SevenNet-0 (machine-learned potential) run on BaHfS3 (space group Cmmm), Nb substituting for Hf, 1 in 6 finished: ΔE_sub = 2.26 eV
r2SCAN run on Na3Bi (space group P-3c1), Si substituting for Bi, 1 in 6 finished: ΔE_sub = 2.68 eV
r2SCAN+rVV10 run on 6R-TaSe2 (space group R3m), Mn_Ta (site 2 of 2), substituted fraction x = 1/8 finished: ΔE_sub = 1.20 eV
OFR2 run on TaSi2 (space group P3212), vanadium at the Si position, substituted fraction x = 1/18 (remark: doubtful: it includes the strain energy of another functional's geometry) finished: ΔE_sub = 1.25 eV
r2SCAN+rVV10 run on ZrCoSi (space group P4/nmm), Al_Si, substituted fraction x = 1/8 finished: ΔE_sub = 1.45 eV
SOGGA run on Ta3AsP2 (space group P-6m2), S_P, substituted fraction x = 1/8 finished: ΔE_sub = -0.20 eV
SevenNet-l3i5 (machine-learned potential) run on Sr4SbP2 (space group I-42d), As substituting for Sb, 1 in 4 finished: ΔE_sub = -0.27 eV
OFR2 run on Cu2ZnSiS2Se2 (space group Fmm2), B substituting for Si, 1 in 4 (remark: doubtful: it includes the strain energy of another functional's geometry) finished: ΔE_sub = 0.90 eV
HSE06 run on rhombohedral BiFeO3 (space group R3c), Sb substituting for Fe, 1 in 8 (remark: doubtful: it includes the strain energy of another functional's geometry) finished: ΔE_sub = 2.19 eV
r2SCAN run on CaZnAsCl, Te_Cl in a sheet, substituted fraction x = 1/8 finished: ΔE_sub = 3.29 eV
revTPSS run on SnGe5 (space group P21), In_Ge (site 5 of 5), substituted fraction x = 1/20 (remark: doubtful: it includes the strain energy of another functional's geometry) finished: ΔE_sub = 0.63 eV
MACE-MPA-0 (machine-learned potential) run on L12 VPd3, Al_Pd, substituted fraction x = 1/24 finished: ΔE_sub = -0.81 eV
r2SCAN run on Sr2Ca6Ir (space group Fm-3m), Pd_Ir, substituted fraction x = 1/4 finished: ΔE_sub = -0.23 eV
PET-OMat-S (machine-learned potential) run on Au3Ag3Ga (space group P63/m), Ge_Ga, substituted fraction x = 1/4 finished: ΔE_sub = 0.46 eV
PBEsol run on Y2Rh3Ge (space group R-3m), La_Y, substituted fraction x = 1/8 finished: ΔE_sub = 0.27 eV
PBEsol run on La2Rh2Pd4B (space group P4/mmm), In_Pd (13-fold site), substituted fraction x = 1/16 finished: ΔE_sub = 0.82 eV
PBEsol run on Ca2PtAuN (space group P4/mmm), P_N, substituted fraction x = 1/8 finished: ΔE_sub = 1.11 eV
SevenNet-l3i5 (machine-learned potential) run on TaB (space group Cmcm), Ti_Ta, substituted fraction x = 1/14 finished: ΔE_sub = -0.34 eV
r2SCAN+SOC run on La3CoBi (space group R-3m), Si_Bi, substituted fraction x = 1/7 (remark: doubtful: it includes the strain energy of another functional's geometry) finished: ΔE_sub = 1.40 eV
optPBE-vdW run on cubic perovskite BaNbO3, Y_Ba, substituted fraction x = 1/8 (remark: doubtful: it includes the strain energy of another functional's geometry) finished: ΔE_sub = 1.68 eV
r2SCAN run on YRhAl4Ge2 (space group R-3m), Ni substituting for Rh, 1 in 4 (remark: doubtful) finished: ΔE_sub = 0.89 eV
MACE-MPA-0 (machine-learned potential) run on NaScP2S6 (space group Fdd2), Mg_Sc, substituted fraction x = 1/4 finished: ΔE_sub = 2.21 eV
HSE06 run on MnGaGe (space group P4/nmm), Fe substituting for Mn, 1 in 8 (remark: doubtful: it includes the strain energy of another functional's geometry) finished: ΔE_sub = -0.05 eV
r2SCAN run on Sr3V2O8 (space group R-3m), Na_Sr (10-fold site), substituted fraction x = 1/6 finished: ΔE_sub = 5.59 eV
r2SCAN+rVV10 run on orthorhombic SiSe2, Mn_Si, substituted fraction x = 1/12 (remark: doubtful: it includes the strain energy of another functional's geometry) finished: ΔE_sub = 0.63 eV
SOGGA11 run on Mg5Ag5Zn2 (space group C2/m), Ga_Zn, substituted fraction x = 1/6 finished: ΔE_sub = -0.19 eV
PET-OMat-S (machine-learned potential) run on A15 V3Ir (space group Pm-3n), Li_Ir, substituted fraction x = 1/8 finished: ΔE_sub = 3.62 eV
PBEsol run on Ba2YB2O6Cl (space group P21/m), La_Y, substituted fraction x = 1/4 finished: ΔE_sub = 0.63 eV
HSE06 run on D022 TaAl3, Zr_Ta, substituted fraction x = 1/9 (remark: doubtful: it includes the strain energy of another functional's geometry) finished: ΔE_sub = -0.41 eV
GAM run on Mg2WPd9 (space group P4/mmm), Sn_Mg, substituted fraction x = 1/8 (remark: doubtful: it includes the strain energy of another functional's geometry) finished: ΔE_sub = -0.98 eV
r2SCAN+rVV10+SOC run on ScHfZr2 (space group Pnma), Ta_Zr (site 2 of 2), substituted fraction x = 1/16 (remark: doubtful: it includes the strain energy of another functional's geometry) finished: ΔE_sub = 0.60 eV
HSE06 run on Mn3Al10 (space group P63/mmc), Ni substituting for Al (12-fold site), 1 in 20 (remark: doubtful) finished: ΔE_sub = -0.61 eV